First-principles data

At the WC level, Al₃ScN₄ (space group Pm, No. 6) (remark: doubtful: it includes the strain energy of another functional's geometry) shows a heat of formation of -1.48 eV atom⁻¹.